First-principles data

When the aqueous equilibrium [TaO(OH)4(H2O)]⁻ + C4H6O6 ⇌ [Ta(C4H3O6)(OH)3]⁻ + 3 H2O (ligand, in any protonation state: L-tartrate) is calculated with r2SCAN-D4/SMD//B3LYP-D4 with no outer waters (remark: not checked against measurements, and ωB97M-V/SMD's mean absolute error on binding constants is 8.1 log units), the decadic logarithm of K_eq at 25 °C is 18.6.